DFT results

Q: What does RPBE on rescaled r²SCAN geometries give for the substitutional Mo-S pair (both on Cu sites) in Cu [No. 225] (periodic simulation cell of 108 sites) (remark: not checked against measurements; the interaction reaches far, so further shells and periodic images may matter; only an order of magnitude, with no vibrational entropy)?
A: The equilibrium log₁₀[c_pair/(c_1 c_2)] in dilute solution at 100 °C (c_1 and c_2 for unpaired atoms, all concentrations per host atom) is 5.6 and the equilibrium log₁₀[c_pair/(c_1 c_2)] in dilute solution at 400 °C (c_1 and c_2 for unpaired atoms, all concentrations per host atom) is 3.6.

Q: What does PBEsol on rescaled r²SCAN geometries give for the Ti-Ti pair (Ti on Al's site) in CuAl2 [I4/mcm] (θ phase structure, 96-site supercell) (remark: not checked against measurements; may not be converged with the k-mesh; only an order of magnitude, with no vibrational entropy)?
A: The equilibrium log₁₀[c_pair/(c_1 c_2)] in dilute solution at 100 °C (c_1 and c_2 for unpaired atoms, all concentrations per host atom) is 2.2 and the equilibrium log₁₀[c_pair/(c_1 c_2)] in dilute solution at 400 °C (c_1 and c_2 for unpaired atoms, all concentrations per host atom) is 1.5.